{"compound": "Tl3InSc4O8", "space_group": "Pm, no. 6", "method": "AM05", "remark": "doubtful: it includes the strain energy of another functional's geometry", "energy of mixing ΔE_mix (reference states: TlScO2 and InScO2, both in space group Ima2) [meV/atom]": -0.072}